First-principles data

O interstitial defect in the vicinity of the monoclinic HfO2(001)/a-SiO2 interface, on the a-SiO2 side, 5.5 Å from interface 1, bonds: 1 O at charge +2, 2 Si at charge -2
functional: HSE
remark: one site in one model; its depth differs with its charge
net spin moment (charge state +1): 1 μB
length of the O atom's shortest bond, to O (charge state +1): 1.297 Å
intrinsic atomic orbital (IAO) charge of the O atom (charge state +1): -0.15 e
largest Hirshfeld spin of one atom, on O (charge state +1): 0.56 μB

AlCl3* → AlCl2* + Cl* on Al/Ni-terminated NiAl(110) with 3.0 (EtCp) per nm² already adsorbed, slab area 1.64 × 10⁻¹⁴ cm² per cell
functional: rev-vdW-DF2
Al-Cl distance in the transition state (breaking bond): 2.96 Å
magnitude of the transition state's imaginary frequency (rigid slab): 60 cm-1
net Bader charge on the adsorbate in the transition state: -0.40 e
zero-point correction to the forward barrier: -0.02 eV

amorphous indium zinc oxide with an atomic In:Zn ratio of 5:1, O atom (bonded to 3 In; 2.59 Å from the defect) at an O vacancy (charge +2; the missing O was bonded to 4 In; nearest metals In at 2.2 Å, In at 2.2 Å, In at 2.4 Å, In at 2.4 Å and In at 3.0 Å)
functional: r²SCAN
remark: such values missed their lab check; a learned potential made the glass
quadrupole coupling C_Q of ¹⁷O: 4.92 MHz
field-gradient asymmetry η: 0.12

GaN (gallium nitride), cadmium on the gallium site adjacent to manganese on the gallium site (Cd_Ga–Mn_Ga), charge +1, spin 1, about Cs symmetry, nucleus: Ga with 4 N at 1.93 to 2.04 Å, 3.18 Å from the atom with the most spin
functional: HSE
quadrupole coupling eQVzz/h of ⁶⁹Ga: 26.0 MHz
field-gradient asymmetry η: 0.03
net spin on the atom (in its Voronoi cell): 0.006 electrons
net s spin on the atom (in its PAW sphere): 0.003 electrons
net p spin on the atom (in its PAW sphere): 0.005 electrons
net d spin on the atom (in its PAW sphere): -0.001 electrons

gaseous Cu(hfac)2, name: bis(hexafluoroacetylacetonato)copper
functional: binary-encounter-Bethe (BEB) theory on G0W0 levels//ωB97X-D3(BJ)
remark: not checked against measurements
total electron-impact ionization cross section at 100 eV: 38.1 Å²
total electron-impact ionization cross section at 200 eV: 34.9 Å²
total electron-impact ionization cross section at 500 eV: 23.1 Å²
total electron-impact ionization cross section at 1000 eV: 14.8 Å²

Rh(acac)(COD) + SiCl4 → Rh(COD)Cl + SiCl3OC(CH3)(CHC(CH3)(O)) (gas phase), acac: acetylacetonate, cod: 1,5-cyclooctadiene
functional: PBE0-D3(BJ)//ωB97X-D3(BJ)
remark: not checked against measurements
transition-state enthalpy at 298 K (relative to the separated reactants, singlet path, step 2 of 2): 21.8 kJ/mol

gaseous SiH2(thf), name: dihydrido(tetrahydrofuran)silicon
functional: binary-encounter-Bethe (BEB) theory on G0W0 levels//ωB97X-D3(BJ)
remark: not checked against measurements
electron energy at the peak of the ionization cross section: 68 eV

amorphous InGaZnO_x (In/Ga/Zn molar ratio 1/4/1), O atom (bonded to 1 In and 2 Ga; 2.99 Å from the defect) at interstitial H (charge -1; as a hydroxyl; nearest metals Ga at 2.5 Å, Zn at 2.7 Å, In at 2.7 Å, Ga at 3.0 Å and In at 3.0 Å)
functional: LAK on r2SCAN geometries
remark: such values missed their lab check; a learned potential made the glass; it may ionize in a larger cell; metals trap two of the electrons, and in HSE06 such forms are almost never as stable as charge +1; includes a lasting rearrangement of the glass
quadrupole coupling C_Q of ¹⁷O: 4.06 MHz